Computed values

r²SCAN predicts that an O atom (bonded to 1 In and 3 Ga; 3.50 Å from the defect) at interstitial H (charge +1; as a hydroxyl; nearest metals Ga at 2.5 Å, Ga at 2.6 Å, In at 2.7 Å, Ga at 2.7 Å and In at 2.9 Å) in a-In-Ga-O (cation ratio In:Ga = 1:2) (remark: such values missed their lab check; a learned potential made the glass; includes a lasting rearrangement of the glass) has a ¹⁷O C_Q of 2.25 MHz and a quadrupole asymmetry parameter η of 0.66. LAK on r²SCAN geometries gives an O atom (bonded to 3 In at 2.05 to 2.13 Å) in a-In-Zn-O (cation ratio In:Zn = 2:1) (pristine structure from quench run 1) (remark: such values missed their lab check; a learned potential made the glass) a ¹⁷O C_Q of 5.15 MHz. r²SCAN gives an O atom (bonded to 3 In and 1 Zn at 2.05 to 2.24 Å) in amorphous In-Ga-Zn oxide (In:Ga:Zn = 2:1:1) (defect-free, quenched sample 2) (remark: such values missed their lab check; a learned potential made the glass) a ¹⁷O C_Q of -2.50 MHz and a quadrupole asymmetry parameter η of 0.56. r²SCAN gives an O atom (bonded to 1 In and 3 Zn; 3.76 Å from the defect) at interstitial H (charge -1; as a hydroxyl; nearest metals Zn at 2.3 Å, In at 2.6 Å, In at 2.8 Å, Zn at 2.9 Å and In at 2.9 Å) in In-Ga-Zn oxide (amorphous, 5:1:6 metal atomic ratio) (remark: such values missed their lab check; a learned potential made the glass; it may ionize in a larger cell; metals trap two of the electrons, and in HSE06 such forms are almost never as stable as charge +1) a ¹⁷O C_Q of 1.67 MHz and a quadrupole asymmetry parameter η of 0.66. HSE06 on r²SCAN geometries predicts that an O atom (bonded to 2 In, 1 Ga and 1 Zn; 3.45 Å from the defect) at interstitial H (charge -1; as H on metal; nearest metals Zn at 1.6 Å, Zn at 1.8 Å, Ga at 2.8 Å, Ga at 3.0 Å and In at 3.1 Å) in a-InGaZnO4 obtained at a quenching rate of 3 K ps⁻¹ (remark: such values missed their lab check; a learned potential made the glass; usually not the lowest form at this charge) has a ¹⁷O C_Q of 2.30 MHz. LAK on r²SCAN geometries predicts that an O atom (bonded to 2 In and 1 Ga; 2.93 Å from the defect) at interstitial H (charge -1; as H on metal; nearest metals In at 1.9 Å, Ga at 2.4 Å, In at 2.6 Å, Ga at 2.9 Å and In at 3.0 Å) in a-In-Ga-O (cation ratio In:Ga = 2:1) (remark: such values missed their lab check; a learned potential made the glass; usually not the lowest form at this charge) has a ¹⁷O C_Q of 5.59 MHz. r²SCAN with semicore states predicts that an O atom (bonded to 1 In, 2 Ga and 1 Zn at 1.92 to 2.27 Å) in In-Ga-Zn oxide (amorphous, 4:1:1 metal atomic ratio) (pristine structure from quench run 4) (remark: such values missed their lab check; a learned potential made the glass; the sign means little, as η is near 1) has a ¹⁷O C_Q of 2.80 MHz. LAK on r²SCAN geometries gives an O atom (bonded to 4 In; 3.52 Å from the defect) at interstitial H (charge +1; as a hydroxyl; nearest metals In at 2.7 Å, In at 2.7 Å, In at 2.8 Å, In at 3.1 Å and In at 3.3 Å) in In2O3 (amorphous) (remark: such values missed their lab check; a learned potential made the glass; includes a lasting rearrangement of the glass) a ¹⁷O C_Q of -2.23 MHz.